{"compound": "HfTe₂ (hafnium ditelluride)", "space_group": "#164", "method": "revTPSS", "density of states within about 0.2 eV of the Fermi level [states/eV per atom]": 0.296}
{"compound": "ordered In₀.₁₂₅Ga₀.₆₂₅Al₀.₂₅Se", "space_group": "#156", "method": "PET-OMAD-S+D3(BJ) (machine-learned potential)", "formation energy [eV per atom]": -0.52}
{"compound": "SnSi₅Ge₆", "space_group": "#6", "method": "PW91", "remark": "doubtful: it includes the strain energy of another functional's geometry", "formation energy [eV per atom]": 0.07}
{"compound": "PdPtTe₂", "space_group": "#47", "system": "+1.5% uniaxial deformation along [001]", "method": "PET-OMat-S (machine-learned potential)", "volume [Å³ per atom]": 27.3}